Simulation summary

r2SCAN run on Ta2O5 (tantala) [Cmmm], substitutional vanadium impurity at the Ta site, substitution level 1/8 finished: substitutional energy = 2.58 eV
PBEsol run on kotulskite (PdTe) [P63/mmc], Hf substituting for Pd, 1 in 16 finished: substitutional energy = -0.39 eV
HSE06 run on Al9Mo3Ti4 [P4/mmm], substitutional W impurity at the Ti site (WTi) (site 2 of 3), substitution level 1/8 (remark: doubtful: it includes the strain energy of another functional's geometry) finished: substitutional energy = 1.17 eV
rVV10 run on MoW2Te6 [P-6m2], substitutional Bi impurity at the Mo site (BiMo), substitution level 1/4 (remark: doubtful) finished: substitutional energy = 3.35 eV
PBEsol run on MgIrAgIn [F-43m], Pt substituting for Ag, 1 in 8 (remark: doubtful) finished: substitutional energy = -0.97 eV
LDA run on rock-salt indium phosphide, substitutional Y impurity at the In site (YIn), substitution level 1/16 (remark: doubtful: it includes the strain energy of another functional's geometry) finished: substitutional energy = -2.64 eV
MACE-MPA-0 (machine-learned potential) run on HfTi4NbN6 [P4/mmm], Zr substituting for Ti (site 2 of 2), 1 in 16 finished: substitutional energy = 0.36 eV
PET-OMat-S (machine-learned potential) run on r-Al2Ti, substitutional Ni impurity at the Ti site (NiTi), substitution level 1/8 finished: substitutional energy = 0.84 eV
LDA run on Li4HF3 [Pm-3m], substitutional Cl impurity at the F site (ClF), substitution level 1/12 (remark: doubtful: it includes the strain energy of another functional's geometry) finished: substitutional energy = 3.54 eV
LDA run on Cd3Tl2Sb3 [P-1], Pb substituting for Sb (next to 3 Cd and 1 Sb), 1 in 12 (remark: doubtful: it includes the strain energy of another functional's geometry) finished: substitutional energy = 0.56 eV
LDA run on SnHgCu2SeTe3 [Cm], substitutional Br impurity at the Se site (BrSe), substitution level 1/4 (remark: doubtful: it includes the strain energy of another functional's geometry) finished: substitutional energy = -0.01 eV
r2SCAN run on Al5Ga3N4P4 [Pm], substitutional Hg impurity at the Ga site (HgGa) (next to 3 N and 1 P), substitution level 1/6 finished: substitutional energy = 1.80 eV
r2SCAN run on Sr3Mg2In9 [C2/m], Ge substituting for In (8-fold site), 1 in 18 finished: substitutional energy = 0.51 eV
MACE-MPA-0 (machine-learned potential) run on CuPt7 [Fm-3m], substitutional Pb impurity at the Cu site (PbCu), substitution level 1/4 finished: substitutional energy = 0.44 eV
r2SCAN run on Hf5ScC6 [C2/m], substitutional vanadium impurity at the Hf site (site 1 of 3), substitution level 1/20 finished: substitutional energy = 1.50 eV
PBEsol run on Ag2Al [P2/m], Li substituting for Ag (next to 10 Ag and 2 Al), 1 in 16 finished: substitutional energy = -0.59 eV